Computed values

diamond-cubic Si, Ti_i migration, q=0, unpaired electrons: 2 by r²SCAN -> migration energy for three-dimensional diffusion 1.86 eV
GaCa6N5 [P6_3/mcm], point defect Li_Ca by r²SCAN with HSE06 band edges -> ZPL position for electron capture by a center of charge 0 0.93 eV, relaxation energy for electron capture in charge state 0 0.40 eV, mean phonon energy ħω for electron capture at q = 0 50 meV, lower bound on the HR factor for electron capture at charge 0 8.0, classical barrier for nonradiative electron capture in the 0 charge state 0.17 eV, emission peak energy for radiative electron capture in charge state 0 0.53 eV
VBaAs2O8(010) surface [P2_1/c], O-terminated, with O, As and O beneath, from the bulk band edges by r²SCAN+U -> electron affinity (EA) 5.12 eV
Sn2Ag3Si3P6 [I-43m], point defect Vac_Ag by HSE -> (0/-1) defect level above the top of the valence band 0.02 eV, (0/-1) defect level below the bottom of the conduction band 0.49 eV